Simulation summary

Cu₂SrBaO₄ [P4₂/nnm, no. 134] | r2SCAN+U | ρ_calc: 6.00 g/cm3 | formation energy with respect to competing phases: 52 meV per atom
GaLaSr₂S₅ [Pnma, no. 62] | DFT-r2SCAN | ρ_calc: 3.57 g/cm3 | formation energy with respect to competing phases: 148 meV per atom | cohesive energy: 4.70 eV per atom
AlSrSbO₄ [P1̄, no. 2] | DFT-r2SCAN | ρ_calc: 4.79 g/cm3 | formation energy with respect to competing phases: 42 meV per atom | cohesive energy: 5.39 eV per atom
Ga3Al2N5 [P3m1] | DFT-r2SCAN | ρ_calc: 5.04 g/cm3 | formation energy with respect to competing phases: 6 meV per atom | cohesive energy: 5.00 eV per atom
WSb₂Se₅ [R3m, no. 160] | r2SCAN+rVV10 | ρ_calc: 6.36 g/cm3 | formation energy with respect to competing phases: 297 meV per atom | cohesive energy: 3.55 eV per atom | Fermi-level density of states: 0.23 per eV per atom
CoZn₃Te₅ [P2₁, no. 4] | r2SCAN+rVV10 | ρ_calc: 6.24 g/cm3 | formation energy with respect to competing phases: 57 meV per atom | cohesive energy: 2.87 eV per atom | Fermi-level density of states: 0.08 per eV per atom
MoReC [P63mc] | DFT-r2SCAN | ρ_calc: 13.68 g/cm3 | cohesive energy: 6.92 eV per atom | Fermi-level density of states: 0.735 per eV per atom
Zr₄Sb₂O₁₁ [C2/c, no. 15] | DFT-r2SCAN | ρ_calc: 5.86 g/cm3 | formation energy with respect to competing phases: 37 meV per atom | cohesive energy: 6.49 eV per atom
ZrCuSbO₅ [Cmc2₁, no. 36] | r2SCAN+rVV10 | ρ_calc: 5.54 g/cm3 | formation energy with respect to competing phases: 188 meV per atom | cohesive energy: 5.43 eV per atom
BiCuSb₂ [P3̄m1, no. 164] | r2SCAN+rVV10 | ρ_calc: 8.46 g/cm3 | formation energy with respect to competing phases: 134 meV per atom | cohesive energy: 2.94 eV per atom | Fermi-level density of states: 0.43 per eV per atom
Th3Ni3Bi4 [P4/nmm] | DFT-r2SCAN | ρ_calc: 11.46 g/cm3 | formation energy with respect to competing phases: 234 meV per atom | cohesive energy: 4.56 eV per atom | Fermi-level density of states: 0.43 per eV per atom
GaCo₃ [P4/mmm, no. 123] | DFT-r2SCAN | ρ_calc: 8.91 g/cm3 | formation energy with respect to competing phases: -9 meV per atom | cohesive energy: 4.36 eV per atom | Fermi-level density of states: 0.44 per eV per atom
MoBiCsSe₅ [P1, no. 1] | DFT-r2SCAN | ρ_calc: 5.36 g/cm3 | formation energy with respect to competing phases: 50 meV per atom | cohesive energy: 3.35 eV per atom
rock-salt LaP [Fm-3m] | r2SCAN+rVV10 | ρ_calc: 5.09 g/cm3 | formation energy with respect to competing phases: -237 meV per atom | cohesive energy: 5.71 eV per atom | Fermi-level density of states: 0.02 per eV per atom [experiment: density = 5.18 g/cm³ (cubic, theoretical density), cohesive energy = 1050 kJ/mol, or 5.441 eV per atom (heats of formation)]
AlBeRh₂ [P4/mmm, no. 123] | DFT-r2SCAN | ρ_calc: 8.45 g/cm3 | formation energy with respect to competing phases: -10 meV per atom | cohesive energy: 5.50 eV per atom | Fermi-level density of states: 0.23 per eV per atom
BaMg2Sn [P4/nmm] | DFT-r2SCAN | ρ_calc: 4.13 g/cm3 | formation energy with respect to competing phases: 52 meV per atom | cohesive energy: 2.65 eV per atom | Fermi-level density of states: 0.33 per eV per atom
double perovskite ScKRb₂F₆ [Fm3̄m, no. 225] | DFT-r2SCAN | ρ_calc: 3.34 g/cm3 | cohesive energy: 4.72 eV per atom
Ti₂FeCsO₆ [Immm, no. 71] | r2SCAN+U+rVV10 | ρ_calc: 4.34 g/cm3 | formation energy with respect to competing phases: 10 meV per atom
6R-calcium digermanide | DFT-r2SCAN | ρ_calc: 4.39 g/cm3 | cohesive energy: 3.84 eV per atom | Fermi-level density of states: 0.109 per eV per atom
copper(II) oxide [P4₂/m, no. 84] | DFT-r2SCAN | ρ_calc: 6.62 g/cm3 | formation energy with respect to competing phases: 52 meV per atom | cohesive energy: 4.09 eV per atom [experiment: CuO (C2/c): density = 6.4 g/cm³ (293 to 298 K); CuO (monoclinic, C2/c): cohesive energy = 3.8272 eV per atom (0 K)]
Dy₂Eu₃Si₃ [P4/mbm, no. 127] | DFT-r2SCAN | ρ_calc: 6.82 g/cm3 | formation energy with respect to competing phases: 30 meV per atom | Fermi-level density of states: 0.46 per eV per atom
PbTcNa₂ [P4/nmm, no. 129] | DFT-r2SCAN | ρ_calc: 5.89 g/cm3 | formation energy with respect to competing phases: 85 meV per atom | cohesive energy: 2.91 eV per atom | Fermi-level density of states: 0.58 per eV per atom
tetragonal platinum monosulfide | r2SCAN+rVV10 | ρ_calc: 10.22 g/cm3 | cohesive energy: 5.12 eV per atom [experiment: density = 10.04 g/cm³ (300 K), cohesive energy = 921 kJ/mol (heats of formation)]
Al₃LaTe₆ [P4/ncc, no. 130] | r2SCAN+rVV10 | ρ_calc: 4.92 g/cm3 | formation energy with respect to competing phases: 12 meV per atom | cohesive energy: 3.90 eV per atom